Simulation summary

1. W6 cluster adsorbed on monolayer WS₂, lowest form found, unreacted with the surface: r²SCAN+rVV10 (remark: this method missed its lab check; the intact adatom is only metastable) per-atom dissociation energy of the supported cluster into isolated adatoms 3.56 eV
2. a 3-atom Fe cluster on Cu(100), lowest form found, unreacted with the surface: RPBE (remark: the same calculation in r2SCAN+rVV10 missed its lab check) per-atom dissociation energy of the supported cluster into isolated adatoms 0.61 eV, energy required to detach a single atom from the cluster onto the bare surface as an isolated adatom 0.94 eV, E_form per atom (vs. bulk metal) 1.17 eV, per-atom atomization energy of the supported cluster, to free atoms and the bare surface 3.10 eV
3. Mg_4 on bare β-Mo₂N-type tetragonal W₂N(001), lowest form found, unreacted with the surface: RPBE (remark: the same calculation in r2SCAN+rVV10 missed its lab check; a larger cell may hold a lower, longer shape; the surface is metastable, as it has a lower form) per-atom dissociation energy of the supported cluster into isolated adatoms 0.31 eV, energy required to detach a single atom from the cluster onto the bare surface as an isolated adatom 0.58 eV, E_form per atom (vs. bulk metal) -0.41 eV, per-atom atomization energy of the supported cluster, to free atoms and the bare surface 1.74 eV, ΔE of fission into supported clusters of size 2 and 2 0.73 eV
4. Al_4 cluster on a 1T-SnS₂ monolayer, lowest form found, unreacted with the surface: HSE06+D3(BJ)//r²SCAN+rVV10 (remark: the same calculation in r2SCAN+rVV10 missed its lab check; the intact adatom is only metastable; rests on an intact structure that is metastable against reacting with the surface; the program warned about an electronic state; the flat form isn't level) per-atom dissociation energy of the supported cluster into isolated adatoms 0.71 eV
5. 4-atom Zn nanocluster on Ru(0001) with O occupying 25% of the hcp hollows in a (2×2) superstructure, lowest form found, unreacted with the surface: GGA-PBEsol (remark: the same calculation in r2SCAN+rVV10 missed its lab check; a much lower form may have been missed; a larger cell may hold a lower, longer shape; rests on an intact structure that is metastable against reacting with the surface) per-atom dissociation energy of the supported cluster into isolated adatoms 0.18 eV, energy required to detach a single atom from the cluster onto the bare surface as an isolated adatom 0.32 eV, E_form per atom (vs. bulk metal) -0.03 eV, per-atom atomization energy of the supported cluster, to free atoms and the bare surface 1.61 eV, ΔE of fission into supported clusters of size 2 and 2 0.15 eV
6. Ir_2 on clean C54 TiSi₂(001), lowest form found, including any reaction with the surface: RPBE (remark: the same calculation in r2SCAN+rVV10 missed its lab check; may include a change of the surface itself; it reacts with the surface, and a lower structure may well be missing; the thin slab distorts; the surface is metastable, as it has a lower form) per-atom dissociation energy of the supported cluster into isolated adatoms -0.12 eV
7. a 6-atom Mo cluster on hydroxylated monoclinic HfO2(-111), with 2.3 terminal OH and 2.3 bridging OH per nm², lowest form found, unreacted with the surface: rev-vdW-DF2 (remark: the same calculation in r2SCAN+rVV10 missed its lab check; the intact adatom is only metastable; rests on an intact structure that is metastable against reacting with the surface) per-atom dissociation energy of the supported cluster into isolated adatoms 2.63 eV, energy required to detach a single atom from the cluster onto the bare surface as an isolated adatom 3.78 eV
8. W_2 supported on the asymmetric-dimer p(2×2) Si₀.₅Ge₀.₅(100) surface, no adsorbates, lowest form found, including any reaction with the surface: r²SCAN+rVV10 (remark: this method missed its lab check; may include a change of the surface itself; it reacts with the surface, and a lower structure may well be missing) per-atom dissociation energy of the supported cluster into isolated adatoms 0.50 eV
9. 6-atom Mg cluster on CH₃-terminated Si(111), with one CH₃ per top-layer Si atom, lowest form found, unreacted with the surface: rev-vdW-DF2 (remark: the same calculation in r2SCAN+rVV10 missed its lab check; a larger cell may hold a lower, longer shape; the heaped form may be barely stable, or a saddle) per-atom dissociation energy of the supported cluster into isolated adatoms 0.25 eV, energy required to detach a single atom from the cluster onto the bare surface as an isolated adatom 0.33 eV, E_form per atom (vs. bulk metal) 1.00 eV, per-atom atomization energy of the supported cluster, to free atoms and the bare surface 0.37 eV, ΔE of fission into supported clusters of size 4 and 2 0.53 eV, ΔE of fission into supported clusters of size 3 and 3 0.81 eV
10. 4-atom Ru cluster on TiN(111) capped by 1 ML NH occupying the N sites of the following layer, lowest form found, unreacted with the surface: RPBE (remark: the same calculation in r2SCAN+rVV10 missed its lab check; the intact adatom is only metastable; rests on an intact structure that is metastable against reacting with the surface; an idealized termination) per-atom dissociation energy of the supported cluster into isolated adatoms 0.67 eV
11. Pd2 cluster adsorbed on monolayer MoTe₂, lowest form found, unreacted with the surface: HSE06+D3(BJ)//r²SCAN+rVV10 (remark: the same calculation in r2SCAN+rVV10 missed its lab check) per-atom dissociation energy of the supported cluster into isolated adatoms -0.14 eV, energy required to detach a single atom from the cluster onto the bare surface as an isolated adatom -0.28 eV, per-atom atomization energy of the supported cluster, to free atoms and the bare surface 2.50 eV
12. Sb_4 cluster adsorbed on Ir(111), lowest form found, unreacted with the surface: r²SCAN+rVV10 (remark: this method missed its lab check) per-atom dissociation energy of the supported cluster into isolated adatoms -0.14 eV, energy required to detach a single atom from the cluster onto the bare surface as an isolated adatom -0.29 eV, per-atom atomization energy of the supported cluster, to free atoms and the bare surface 4.68 eV, ΔE of fission into supported clusters of size 2 and 2 -0.38 eV
13. Mg_3 cluster on a 1T-HfS₂ monolayer, lowest form found, unreacted with the surface: rev-vdW-DF2 (remark: the same calculation in r2SCAN+rVV10 missed its lab check) per-atom dissociation energy of the supported cluster into isolated adatoms -0.14 eV, energy required to detach a single atom from the cluster onto the bare surface as an isolated adatom -0.10 eV, E_form per atom (vs. bulk metal) 0.17 eV, per-atom atomization energy of the supported cluster, to free atoms and the bare surface 1.20 eV
14. a 2-atom Mn cluster on bare GaN(10-10), lowest form found, unreacted with the surface: GGA-PBEsol (remark: the same calculation in r2SCAN+rVV10 missed its lab check; the intact adatom is only metastable; a cluster changed between flat and heaped in this method) per-atom dissociation energy of the supported cluster into isolated adatoms 0.28 eV, energy required to detach a single atom from the cluster onto the bare surface as an isolated adatom 0.57 eV
15. Pt_2 cluster adsorbed on Rh(111), lowest form found, unreacted with the surface: GGA-PBEsol (remark: the same calculation in r2SCAN+rVV10 missed its lab check) per-atom dissociation energy of the supported cluster into isolated adatoms 0.23 eV, energy required to detach a single atom from the cluster onto the bare surface as an isolated adatom 0.46 eV, E_form per atom (vs. bulk metal) 0.96 eV
16. Mg_5 cluster on clean Si-Co-Si-trilayer-terminated CoSi₂(111), lowest form found, unreacted with the surface: RPBE (remark: the same calculation in r2SCAN+rVV10 missed its lab check; a larger cell may hold a lower, longer shape) per-atom dissociation energy of the supported cluster into isolated adatoms -0.67 eV, energy required to detach a single atom from the cluster onto the bare surface as an isolated adatom -1.50 eV, E_form per atom (vs. bulk metal) -0.32 eV, per-atom atomization energy of the supported cluster, to free atoms and the bare surface 1.65 eV, ΔE of fission into supported clusters of size 3 and 2 -1.98 eV